amorphous HfO2 with 6.7 OH per nm², reaction acetone → acetone* (bound by its C and its O), 1.19 nm² cell by optB88-vdW//r²SCAN+rVV10 (remark: r2SCAN+rVV10 missed its lab check on barriers; one patch of a glass that a learned potential made) → activation energy Ea referenced to the adsorbed state 0.54 eV, ETS − E(separated reactants) -0.54 eV
clean W(110), reaction [C4H10Si]H* + Hf(NMe2)4 → [C4H10Si]Hf(NMe2)3* + HNMe2 (Hf(NMe2)4 = tetrakis(dimethylamido)hafnium) at a full inhibitor layer of butylsilane (bound by SiH3(nBu) → SiC4H11* + ½ H2; 4.7 per nm²), cell footprint 1.48 nm² by optB88-vdW//r²SCAN+rVV10 (remark: not checked against measurements; from a constrained structure, not a true saddle) → ETS − E(separated reactants) 4.27 eV, activation energy Ea referenced to the adsorbed state 5.12 eV
pristine TiN(100), reaction Ru(tmm)(CO)3 → Ru(tmm)(CO)2* + CO* (Ru(tmm)(CO)3 = tricarbonyl(trimethylenemethane)ruthenium) at a full inhibitor layer of phenol (bound by phenol → C6H5O* + ½ H2; 5.6 per nm²), 1.78 nm² periodic slab, gas held at 10 Pa by transition-state theory on r²SCAN+rVV10 (remark: not checked against measurements; a surface atom is drawn up, over an unknown barrier; from a constrained structure, not a true saddle; with estimated vibrations) → activation energy for reaction out of the adsorbed state from the Arrhenius equation at 250 °C 5.98 eV, log10 of the first-order pre-exponential factor for reaction of the adsorbed species in s⁻¹ at 250 °C 11.3, log10(k/s⁻¹) from the adsorbed state at 250 °C -46.3, base-10 logarithm of the reactive sticking coefficient, 250 °C -61.0
non-crystalline TiO2 (OH coverage 4.1 nm⁻²) carrying the adduct of O-H* + Mo(cht)(CO)3 → O-Mo(CO)3(cht·H)*, reaction Mo(CO)3(cht·H)* + H2 → Mo(CO)2(cht·H)(H2)* + CO, cell footprint 1.46 nm² by ωB97M-V//r²SCAN+rVV10 (remark: not checked against measurements; a lower path may exist; one patch of a glass that a learned potential made; the ligand could probably leave far faster unaided) → activation energy Ea referenced to the adsorbed state 0.77 eV, ETS − E(separated reactants) 0.63 eV
methylated amorphous SiO2 with 2.8 Si-CH3/nm² and 1.4 OH/nm² (model of SiOCH), reaction [C9H17N2]* + Ru(tmm)(CO)3 → [C9H17N2]Ru(tmm)(CO)2* + CO (Ru(tmm)(CO)3 = tricarbonyl(trimethylenemethane)ruthenium) at a full inhibitor layer of 1,3-diisopropylimidazol-2-ylidene (bound by IiPr + H* → C9H17N2*; 0.7 per nm²), 1.45 nm² periodic slab, gas held at 10 Pa by transition-state theory on ωB97M-V//r²SCAN+rVV10 (remark: not checked against measurements; a higher saddle may lie on the way; an upper limit; from a constrained structure, not a true saddle; one patch of a glass that a learned potential made; the slab may have a lower form; with estimated vibrations) → activation energy for reaction out of the adsorbed state from the Arrhenius equation at 250 °C 2.47 eV, log10(k/s⁻¹) from the adsorbed state at 250 °C -10.7, base-10 logarithm of the reactive sticking coefficient, 250 °C -23.5
bare Ru(0001), reaction [C4H9S]* + CoCp(CO)2 → C5H5* + [C4H9S]Co(CO)2 (CoCp(CO)2 = dicarbonyl(cyclopentadienyl)cobalt) at a full inhibitor layer of butanethiol (bound by BuSH → C4H9S* + ½ H2; 5.7 per nm²), 1.57 nm² cell, gas at 10 Pa by transition-state theory on rev-vdW-DF2//r²SCAN+rVV10 (remark: not checked against measurements; a higher saddle may lie on the way; an inhibitor lifts off the surface, over an unknown barrier; from a constrained structure, not a true saddle; includes a rearrangement of the surface; other bonds change too; the products lie above the transition state; the top may be a constrained point on the way into the layer; with estimated vibrations) → log10(k/s⁻¹) from the adsorbed state at 250 °C -13.5
hydroxylated monoclinic ZrO2(-111), with 4.5 bridging OH per nm², carrying the product of O-H* + Ru(cymene)(chd) → O-Ru(cymene)(chd·H)*, reaction Ru(cymene)(chd·H)* + H2 → Ru(chd·H)(H2)* + cymene (with the co-reactant's H-H bond parted), 1.33 nm² cell by r²SCAN+rVV10 (remark: not checked against measurements) → overall energy change of reaction from isolated reactants to isolated products 1.83 eV
Cu(100), with half a layer of Cl in fourfold hollows (c(2×2)), MoO2Cl2 adsorbed, 1.01 nm² cell by optB88-vdW//r²SCAN+rVV10 (remark: not checked against measurements) → adsorption energy of the intact molecule, negative when bound -0.49 eV
Cu2O(100) with bridging OH at an areal density of 5.6/nm², standing in for copper's native oxide, bis(ethylcyclopentadienyl)ruthenium adsorbed on a full inhibitor layer of 3-hexyne (bound by hexyne + H* → C6H11*; 2.8 per nm²), cell footprint 1.43 nm² by HSE06-D3(BJ)//r²SCAN+rVV10 (remark: not checked against measurements) → adsorption energy of the intact molecule, negative when bound -0.75 eV
native-oxide model for ruthenium consisting of a disordered RuO2 layer on Ru(0001) with 3.8 OH per square nanometre, reaction C5H7O2* + H* → Hacac at a full inhibitor layer of acetylacetone (enol) (bound by Hacac + OH* → C5H7O2* + H2O; 2.5 per nm²), cell footprint 1.57 nm² by transition-state theory on optB88-vdW//r²SCAN+rVV10 (remark: r2SCAN+rVV10 missed its lab check on layers' densities and losses; a higher saddle may lie on the way; a structure isn't fully relaxed; its electronic state is in doubt; one patch of a glass that a learned potential made; other bonds change too; the loss may only thin the layer) → lg(r_net / s⁻¹) per site, competing pathways excluded, T = 150 °C -14.3, lg(r_net / s⁻¹) per site, competing pathways excluded, T = 250 °C -8.0, lg(r_net / s⁻¹) per site, competing pathways excluded, T = 350 °C -4.1, lg(r_net / s⁻¹) per site, competing pathways excluded, T = 450 °C -1.5
native oxide of molybdenum, modeled as amorphous MoO3 with 4.1 OH per nm², reaction O-H* + Ru(tmm)(CO)3 → O-Ru(CO)3(tmm·H)* (Ru(tmm)(CO)3 = tricarbonyl(trimethylenemethane)ruthenium) at a full inhibitor layer of bis(dimethylamino)dimethylsilane (bound by SiMe2(NMe2)2 + H* → SiC4H12N* + C2H7N; 2.0 per nm²), 1.46 nm² periodic slab, gas held at 10 Pa by transition-state theory on r²SCAN+rVV10 (remark: not checked against measurements; a structure isn't fully relaxed; from a constrained structure, not a true saddle; one patch of a glass that a learned potential made; with estimated vibrations) → activation energy for reaction out of the adsorbed state from the Arrhenius equation at 250 °C 1.49 eV, log10 of the first-order pre-exponential factor for reaction of the adsorbed species in s⁻¹ at 250 °C 13.2, log10(k/s⁻¹) from the adsorbed state at 250 °C -1.2, lg(k_rev/s⁻¹), T = 250 °C 3.3, log10 of the site-normalized forward reaction rate in s⁻¹ at 250 °C, treating the reaction as irreversible -10.3
non-crystalline Si3N4 with 4.3 surface NH2 and 4.3 surface NH per square nanometer, reaction N-H* + Al(iBu)3 → N-Al(iBu)2* + isobutane (Al(iBu)3 = triisobutylaluminium), cell footprint 2.33 nm² by r²SCAN+rVV10 (remark: one patch of a glass that a learned potential made; the slab has a lower form) → Bader atomic charge of the H atom taking part in the reaction, at the transition state 0.49 e, Bader atomic charge of the Al atom taking part in the reaction, at the transition state 2.40 e